First-principles data

We ran r²SCAN on K3Cr(O2)4 (#121) and found that its mean Bader charge on potassium atoms is 0.88 e, its mean Bader charge on chromium atoms is 2.05 e and its mean Bader charge on oxygen atoms is -0.59 e. We ran r²SCAN on Mn2NiZn (#99) and found that its mean Bader charge on manganese atoms is 0.31 e, its mean Bader charge on nickel atoms is -0.50 e and its mean Bader charge on zinc atoms is -0.13 e. We ran r²SCAN on Na5GaSn2 (#11) and found that its mean Bader charge on sodium atoms is 0.78 e, its mean Bader charge on gallium atoms is -0.65 e and its mean Bader charge on tin atoms is -1.63 e. We ran r²SCAN on MgP2 (Cmce) and found that its mean Bader charge on magnesium atoms is 1.64 e and its mean Bader charge on phosphorus atoms is -0.82 e. We ran r²SCAN on ScPd5Se (#123) and found that its mean Bader charge on scandium atoms is 1.69 e, its mean Bader charge on palladium atoms is -0.30 e and its mean Bader charge on selenium atoms is -0.21 e. When CaLa2GaO (#123) is calculated with r²SCAN, the mean Bader charge on calcium atoms is 1.25 e, the mean Bader charge on lanthanum atoms is 1.16 e, the mean Bader charge on gallium atoms is -2.07 e and the mean Bader charge on oxygen atoms is -1.50 e. We ran r²SCAN on HfCo2RuB (P4/mmm) and found that its mean Bader charge on hafnium atoms is 1.74 e, its mean Bader charge on cobalt atoms is -0.28 e, its mean Bader charge on ruthenium atoms is -0.76 e and its mean Bader charge on boron atoms is -0.43 e. When Ti3TeSe6 (P-3m1) is calculated with r2SCAN+rVV10, the mean Bader charge on titanium atoms is 1.69 e, the mean Bader charge on tellurium atoms is 0.00 e and the mean Bader charge on selenium atoms is -0.85 e. We ran r²SCAN on X2-Sc2SiO5 and found that its mean Bader charge on scandium atoms is 2.15 e, its mean Bader charge on silicon atoms is 3.32 e and its mean Bader charge on oxygen atoms is -1.52 e. When BaMg2ZnGa (#107) is calculated with r²SCAN, the mean Bader charge on barium atoms is 1.17 e, the mean Bader charge on magnesium atoms is 1.25 e, the mean Bader charge on zinc atoms is -1.56 e and the mean Bader charge on gallium atoms is -2.10 e. When BiFe2OsO8 (#65) is calculated with r2SCAN+U, the mean Bader charge on bismuth atoms is 2.42 e, the mean Bader charge on iron atoms is 1.95 e, the mean Bader charge on osmium atoms is 2.49 e and the mean Bader charge on oxygen atoms is -1.10 e. When TiNbGaAl (Pmmm) is calculated with r²SCAN, the mean Bader charge on titanium atoms is 1.06 e, the mean Bader charge on niobium atoms is 0.01 e, the mean Bader charge on gallium atoms is -1.17 e and the mean Bader charge on aluminum atoms is 0.09 e. We ran r²SCAN on Bi12RuO20 (I23) and found that its mean Bader charge on bismuth atoms is 1.88 e, its mean Bader charge on ruthenium atoms is 1.63 e and its mean Bader charge on oxygen atoms is -1.21 e. When Sc3MnSi3 (#12) is calculated with r²SCAN, the mean Bader charge on scandium atoms is 1.49 e, the mean Bader charge on manganese atoms is -0.09 e and the mean Bader charge on silicon atoms is -1.46 e. We ran r²SCAN on Sr2MgPt3Al4 (P-4m2) and found that its mean Bader charge on strontium atoms is 1.37 e, its mean Bader charge on magnesium atoms is 1.45 e, its mean Bader charge on platinum atoms is -3.00 e and its mean Bader charge on aluminum atoms is 1.20 e. We ran r²SCAN on NbRuCuSn (F-43m) and found that its mean Bader charge on niobium atoms is 1.11 e, its mean Bader charge on ruthenium atoms is -1.11 e, its mean Bader charge on copper atoms is -0.15 e and its mean Bader charge on tin atoms is 0.15 e. We ran r²SCAN on MgMnSc4S8 (R3m) and found that its mean Bader charge on magnesium atoms is 1.68 e, its mean Bader charge on manganese atoms is 1.31 e, its mean Bader charge on scandium atoms is 1.89 e and its mean Bader charge on sulfur atoms is -1.32 e. We ran r²SCAN on Ti2CrMnIr2Al2 (P-4m2) and found that its mean Bader charge on titanium atoms is 1.43 e, its mean Bader charge on chromium atoms is 0.30 e, its mean Bader charge on manganese atoms is -0.47 e, its mean Bader charge on iridium atoms is -3.19 e and its mean Bader charge on aluminum atoms is 1.85 e. When Ta3Mo (#129) is calculated with r²SCAN, the mean Bader charge on tantalum atoms is 0.20 e and the mean Bader charge on molybdenum atoms is -0.60 e. We ran r²SCAN on CaMgZn2Ga2 (P-3m1) and found that its mean Bader charge on calcium atoms is 1.37 e, its mean Bader charge on magnesium atoms is 1.58 e, its mean Bader charge on zinc atoms is -0.61 e and its mean Bader charge on gallium atoms is -0.86 e. When Sc7Ga2Te2 (#44) is calculated with r²SCAN, the mean Bader charge on scandium atoms is 1.26 e, the mean Bader charge on gallium atoms is -2.66 e and the mean Bader charge on tellurium atoms is -1.76 e. We ran r2SCAN+rVV10 on Li4AgI5 (P3m1) and found that its mean Bader charge on lithium atoms is 0.89 e, its mean Bader charge on silver atoms is 0.34 e and its mean Bader charge on iodine atoms is -0.78 e. We ran r2SCAN+rVV10 on Hg2SeS (#115) and found that its mean Bader charge on mercury atoms is 0.51 e, its mean Bader charge on selenium atoms is -0.43 e and its mean Bader charge on sulfur atoms is -0.59 e. We ran r2SCAN+U on CoGeO3 (R-3) and found that its mean Bader charge on cobalt atoms is 1.42 e, its mean Bader charge on germanium atoms is 2.52 e and its mean Bader charge on oxygen atoms is -1.31 e.